At the DFT-r2SCAN level, amorphous indium gallium oxide (In:Ga = 3:1 in atomic ratio) with interstitial oxygen (at a site where it rests at charge 0 as a peroxide ion, with O bonded to In at 2.12 Å, In at 2.24 Å, and O bonded to In at 2.20 Å, In at 2.28 Å) (remark: a learned potential made the glass; not checked against measurements, and a related check on crystals missed; a single hole may be bound too weakly; one site in one model) shows a (-/0) CTL below the CBM of 0.22 eV, a (2-/-) CTL below the CBM of 0.55 eV, a (-/0) CTL above the VBM of 1.08 eV and a (2-/-) CTL above the VBM of 0.74 eV.
According to LC-ωPBE-D3(BJ)/SMD//B3LYP-D4, the cleavage by aqueous HF of the Si–N bond of Si(NH2)2-NH in cyclic Si(NH2)2NH(SiH2NH)2, a cluster model for silicon nitride (3 further explicit waters, etchant at 1 mol/L, associative path) (remark: this method missed its lab check; probably overstates the barrier, as another protonated group would leave first; ωB97M-V's Si-N barriers are far below those from measured etch rates) has an activation free energy at 25 °C (largest rise from the reactants or any earlier minimum) of 40.4 kJ mol⁻¹ and a log10 of the pseudo-first-order Eyring rate constant per bond in s⁻¹ at 25 °C and 1 mol/L etchant of 5.7.
According to detailed balance with unit sticking on rev-vdW-DF2, cyclo[CH(CH2CH3)CH2CH2CH2CH2CH2]* on Ru(0001) (remark: this method missed its lab check on binding energies) has a log10 k_des(200 °C) in s⁻¹ of 6.8, a log10 k_des(300 °C) in s⁻¹ of 8.5 and a log10 k_des(400 °C) in s⁻¹ of 9.7.
At the DFT-r2SCAN level, Co at the coincidence boundary between Mo (001) and TiN (001) (one solute atom per 0.79 nm², matched at 8:9 surface cells, rotated by 45°, TiN strained by -0.7% and -0.7%) (remark: not checked against measurements; an idealized interface, with no sites tried inside the TiN) shows a surface segregation energy, substitutional solute in bulk Mo to the TiN fracture surface, negative if bound of 1.86 eV.
According to scalar-relativistic r2SCAN, a pair of neutral V and I atoms in vacuum (lowest electronic state found, relative to the separate atoms) (remark: not checked against measurements) has an interatomic potential at 0.7 Å of 637.6 eV, an interatomic potential at 0.8 Å of 401.9 eV and an interatomic potential at 0.9 Å of 264.8 eV.
According to HSE06 ΔSCF, an O atom (bonded to 4 Al at 1.85 to 1.93 Å; 5.6 Å into the amorphous Al2O3 from the interface) in a stack of Al2O3 on In0.5Ga0.5As(001) (As-term.) (remark: atoms' shifts narrowly missed their lab check; one small model of the interface; the alloy is an ordered stand-in) has an O 1s core-level shift with respect to the mean binding energy in the a-Al2O3 interior of -0.39 eV.
According to transition-state theory on rev-vdW-DF2//r2SCAN+rVV10 (no better than guessing on published processes), the initial uptake of (cyclopentadienyl)tris(dimethylamido)hafnium after the inhibitor benzaldehyde (100 Pa; a full layer wherever it stays) on clean W(110) surface versus an a-SiO2 surface with 4.1 OH groups per nm² (precursor at 10 Pa) (remark: this method missed its lab check on sticking probabilities; first steps on ideal surfaces, not a film's selectivity; one patch of a glass that a learned potential made; the slab has a lower form; this approach missed its lab check on selectivity; uptake on W(110) is rough) has an orders of magnitude by which uptake on W(110) is faster than on SiO2 at 150 °C of -12.1, an orders of magnitude by which uptake on W(110) is faster than on SiO2 at 250 °C of -11.9 and an orders of magnitude by which uptake on W(110) is faster than on SiO2 at 350 °C of -11.7.
According to transition-state theory on ωB97M-V//PBE0-D3(BJ), the gas-phase reaction SiF3(NHiPr) → SiHF3 + HN=CMe2 (remark: not checked against measurements) has a decadic logarithm of k∞ in s⁻¹ at a temperature of 200 °C of -19.0, a decadic logarithm of k∞ in s⁻¹ at a temperature of 300 °C of -13.5 and a decadic logarithm of k∞ in s⁻¹ at a temperature of 400 °C of -9.6.
According to r2SCAN ΔSCF on HSE06 geometries, a Si atom (bonded to 1 O at 1.67 Å and 3 Si at 2.35 to 2.37 Å; 4.4 Å from the defect's centre; 0.6 Å into the Si from the interface) at interstitial H (charge -1; 4.5 Å into the Si from the interface) in a stack of Si(110) with an overlayer of SiO2 (remark: atoms' shifts narrowly missed their lab check; one small model of the interface; the frozen core made Si's shifts 12% too large in test molecules) has a Si 2p core-level shift relative to the same atom in the defect-free structure of -0.36 eV.
At the r2SCAN-D4/SMD//B3LYP-D4 with 12 explicit outer waters level, the binding of H2PO2⁻ to [Ti(OH)4(H2O)2] in water with uptake of one H⁺ to form [Ti(H2PO2)(OH)3(H2O)2] and H2O (ligand, in any protonation state: hypophosphite) (remark: not checked against measurements, and ωB97M-V/SMD's mean absolute error on binding constants is 1.8 log units) shows a base-10 logarithm of the equilibrium constant at 25 °C of 6.9.
According to DFT-r2SCAN, amorphous gallium zinc oxide (Ga:Zn = 1:2 in atomic ratio) with interstitial fluorine (charge -1, as a fluoride ion, with F bonded to Zn at 2.04 Å, Zn at 2.07 Å, Zn at 2.23 Å) (remark: a learned potential made the glass) has a highest harmonic wavenumber of the defect with the host atoms frozen of 324 cm^-1 and a Bader effective charge of that F of -0.79 e.
According to HSE06 on r2SCAN geometries, interstitial Co in amorphous HfO2 (charge -1, Fermi level at mid-gap, mean over cells' lowest sites) (remark: not checked against measurements; a learned potential made the glass; an electronic state is unsure; the glass settled further in some cells) has an insertion energy relative to an isolated Co atom of 0.50 eV.
At the r2SCAN+rVV10 level, zinc blende Al0.67Sc0.33N with Y on 12.5% of the cation sites (stress-free, one quasi-random Al26Sc16Y6N48 cell) shows a cell volume normalised by the number of cation sites of 24.93 Å3.
At the r2SCAN with semicore states level, an O atom (bonded to 1 In, 1 Ga and 2 Zn at 1.86 to 2.46 Å) in amorphous In-Ga-Zn-O (In:Ga:Zn = 1:1:4) (defect-free, quenched sample 4) (remark: such values missed their lab check; a learned potential made the glass) shows a nuclear quadrupole coupling constant C_Q of ¹⁷O of -3.06 MHz.
At the DFT-r2SCAN level, the In–vacancy complex (In_{Si}–V_{Si}) in elemental silicon (net spin 0 μB at charge +1 and 1 μB at charge 0) (remark: it has rearranged away from the named sites) shows a configuration-coordinate difference ΔQ between the q = +1 and q = 0 equilibrium geometries of 0.45 amu^½ Å and a largest single-atom relaxation between charge states +1 and 0 of 0.02 Å.
At the r2SCAN-D4//PBE0-D3(BJ) level, the gas-phase reaction CF2CCHC(CF2)OH → CF2CCCCF2 + H2O (remark: the same calculation in ωB97M-V missed its lab check on main-group barriers) shows a ΔH‡ at 298 K for one step of 324.9 kJ mol⁻¹.
According to r2SCAN+rVV10, the band of the N-H stretch of hydrogen-bonded NH2 bonded to two Si (2 modes per cell) at the reacting site after the step N-MoF5* + N2H4 → N-MoF4(NHNH2)* + HF (earlier: MoF6 binds at N-H and loses F as HF; one surface proton had also moved) on β-Si3N4(0001) with 6.0 NH2 and 6.0 NH per nm² (1.5 nm² cell) (remark: such values missed their lab check in r2SCAN+rVV10; the product may have lower forms) has a harmonic wave number of the lowest-energy mode in the band of 3103 cm^-1, a harmonic vibrational frequency of the band's highest mode of 3130 cm^-1, a harmonic wavenumber ν̃ probed by a surface-normal electric field of 3109 cm^-1 and a harmonic IR band position for light polarized parallel to the surface of 3115 cm^-1.
At the RPBE//r2SCAN+rVV10 level, the reaction Mg* + pyridine(g) → Mg(py)* (py = pyridine) at a top Mg atom (originally bonded to 5 F) on (110) surface of MgF2 (1.58 nm² cell) (remark: not checked against measurements) shows a reaction energy of the ligand's uptake of -0.69 eV.
At the HSE06 on r2SCAN+rVV10 geometries level, single-layer ZrSe2 stacked on polar single-layer In2S3 with the α-In2Se3 structure (1×1 on 1×1 cells, the polar layer strained to fit, the polar layer's dipole away from ZrSe2, which lies on its sixfold side) (remark: not checked against measurements) shows a calculated bandgap of 0.77 eV.
According to r2SCAN-D4//PBE0-D3(BJ), the gas-phase reaction SiH2Cl2 → SiCl2 + H2 (remark: the same calculation in ωB97M-V missed its lab check) has an enthalpy of activation, ΔH‡, at T = 298 K for one step of 290.0 kJ mol⁻¹.
At the rev-vdW-DF2 level, the reaction Ir(MeCp)(chd)(g) + 63/4 O2(g) → Ir(s) + 12 CO2(g) + 15/2 H2O(g) (chd: 1,3-cyclohexadiene) (remark: this method missed its lab check, putting depositions too far uphill) shows an electronic energy change of the reaction, ΔE of -66.17 eV, a reaction free energy ΔG(T = 200 °C, p_i = 1 bar for each gas) of -67.40 eV, a reaction free energy ΔG(T = 300 °C, p_i = 1 bar for each gas) of -67.74 eV and a reaction free energy ΔG(T = 400 °C, p_i = 1 bar for each gas) of -68.09 eV.
At the r2SCAN+rVV10 with HSE06 band edges level, P on Se's site in 2H-WSe2 (P63/mmc) (in the growth that favours it most, with chemical potentials relative to the elements of -0.39 eV for P and -0.68 eV for Se) (remark: not checked against measurements) shows a formation energy in the -1 charge state with the Fermi level at the valence band maximum of 1.31 eV and a defect formation energy with E_F halfway between the VBM and CBM of 0.56 eV.
At the DFT-PBEsol level, Rh self-diffusion along the coincidence interface of Rh(111) with Ti(0001) (matched at 16:13 surface cells, rotated by 13.9°, Ti strained by 1.6% and 1.6%) (remark: the same calculation in r2SCAN missed its lab check; an idealized interface; metastable, as the host can rebuild around the defect; a lower path may exist) shows an E_m of the Rh vacancy along [-101] of 1.59 eV and an E_m of the Rh vacancy along [1-21] of 1.59 eV.
According to harmonic transition-state theory on RPBE//rev-vdW-DF2, the reaction WOI* → WI* + O* on Si-terminated tetragonal WSi2(112) (remark: the surface itself rearranges; the saddle has no imaginary mode on a rigid slab; the barrier may be too low, as DFT didn't follow the whole path) has a base-10 logarithm of the per-site reverse rate constant in s⁻¹ at 300 °C and unit coverages of 2.8.